Simulation summary

ScPS$_4$ (scandium thiophosphate) (P$\bar{1}$)
functional: HSE06+D3(BJ)
theoretical electronic band gap: 2.77 eV

IrCo$_8$ (I4/mmm)
functional: HSE
remark: doubtful: the cell isn't fully relaxed
theoretical electronic band gap: 0.00 eV